CuScSnSe3 (space group P2_1/m); r2SCAN; effective mass of electrons: 0.81 m₀
La3Au3Sb4 (space group I-43d); r2SCAN+rVV10; effective mass of electrons: 0.34 m₀
Tl3Ba2PaO6 (space group C2/m); r2SCAN; effective mass of electrons: 0.64 m₀
GeO2 (space group C2); r2SCAN; effective mass of electrons: 0.49 m₀
CsTaCl2F4 (space group P4_2/mcm); r2SCAN; effective mass of electrons: 16.00 m₀
CuFeS2 (space group I-42d); r2SCAN; effective mass of electrons: 1.60 m₀
SrPtPoO6 (space group P312); r2SCAN; effective mass of electrons: 1.20 m₀
ThCr2Si2-type RbCo2Se2; r2SCAN; effective mass of electrons: 6.80 m₀
CuScW2O8 (space group C2/c); r2SCAN; effective mass of electrons: 2.10 m₀
NaBaSeF (space group P4/nmm); r2SCAN+rVV10; effective mass of electrons: 0.38 m₀
Ag2Mg3Cl8 (space group C2/m); r2SCAN; effective mass of electrons: 0.41 m₀
Ag2TiSnS4 (space group Pmn21); r2SCAN; effective mass of electrons: 1.40 m₀
RbMgInP2 (space group C2/m); r2SCAN+rVV10; effective mass of electrons: 0.22 m₀
Cs2LiRhI6 (space group P-3m1); r2SCAN+rVV10; effective mass of electrons: 0.97 m₀
CsKSnO3 (space group C2/c); r2SCAN; effective mass of electrons: 0.45 m₀
BaSrCaWO6 (space group P222); r2SCAN; effective mass of electrons: 1.10 m₀